First-principles data

With LAK on r2SCAN geometries, we obtain for a Zn atom (bonded to 4 O; 3.08 Å from the defect) at an O vacancy (charge 0; the missing O was bonded to 2 In and 1 Zn; nearest metals Zn at 1.7 Å, In at 1.9 Å, In at 2.4 Å, Zn at 2.9 Å and Zn at 3.1 Å) in amorphous phase of InGaZnO₄ (270 K/ps quench) (remark: such values missed their lab check; a learned potential made the glass) a zinc-67 quadrupolar coupling C_Q of 27.7 MHz.